Simulation summary

Q: What does r2SCAN+rVV10 give for ScGeTe₄ (#36)?
A: The cell parameter a is 3.951 Å, the length of lattice vector b is 16.07 Å, the lattice constant c is 11.26 Å, the D_calc is 5.833 g/cm³, the average nearest-neighbor distance ⟨d_NN⟩ is 2.738 Å and the mean interlayer d-spacing is 8.037 Å.

Task: estimate the r²SCAN result for tellurium substituting for arsenic (TeAs) in chalcopyrite CdGeAs₂ (#122) (1/16 substitution).
Answer: cell parameter a 6.025 Å, lattice constant c 11.42 Å, average bond length at the dopant site (4 nearest neighbors) 2.791 Å and volume change per atom 2.598 %